CaZnO2 in Pmmn
functional: DFT-PBEsol
electron band mass: 0.31 m0

SnGeS2Se2 in Cm, (100) in-plane biaxial strain of +2%, no out-of-plane cell relaxation
functional: rev-vdW-DF2
remark: doubtful
electron band mass: 0.17 m0

YSc2Pd3 in P4/mmm, biaxially strained by +0.8% in the (001) plane
functional: WC
density of electronic states g(E) within roughly 0.2 eV on either side of the Fermi level: 0.683 states/eV per atom

FeSi in Pm-3m, -0.5% uniaxial strain along [001]
functional: DFT (LDA)
volume per atom: 10.0 Å³/atom